First-principles data

Calculations on a substitutional antimony impurity at the selenium site (site 5 of 5) in trigonal ordered Hf₀.₇₅Ti₀.₂₅Se₁.₂₅Te₀.₇₅ [P3m1] (20% Sb substitution) with rVV10 yield a density of states within about 0.4 eV of the Fermi level of 0.376 states/eV per atom.

With DFT (LDA), we obtain for the (100) surface of Si2CSn [Fmm2] (9.2 Å film) (remark: doubtful: it includes the strain energy of another functional's geometry) a surface energy of 1.1 J/m2.

Calculations on the neutral scandium vacancy (site 1 of 5) in monoclinic Y₃Sc₅N₈ [Cm] (calculated in a cell of 32 atoms) with DFT-PBEsol yield a density of states within about 0.4 eV of the Fermi level of 0.385 states/eV per atom.

Calculations on a substitutional arsenic impurity at the iron site (next to 4 Fe and 4 Ga) in D03 Fe₃Ga [Fm3̄m] (1-in-24 replacement) with r2SCAN+rVV10 yield a substitution energy of 0.8 eV.

Calculations on the (001) surface plane of tetragonal Co₂Pt [I4₁/amd] (21.9 Å slab) with N12 yield a density of states within about 0.2 eV of the Fermi level of 1.287 states/eV per atom, a spin polarisation near the Fermi level of -65.05 % and a largest spin moment on one atom of 1.813 μB.

Calculations on the (100) surface plane of monoclinic CuSn₂GaO₄ [C2/m] (11.3 Å slab) with DFT-r2SCAN yield an ionization potential of 4.7 eV.

Calculations on CuInSnSe4 [I-4] with revTPSS (remark: doubtful: it includes the strain energy of another functional's geometry) yield a formation energy of -0.4 eV/atom.

Calculations on Zr4AuSnC2 [P-6m2] with HISS yield a density of states within about 0.4 eV of the Fermi level of 0.437 states/eV per atom.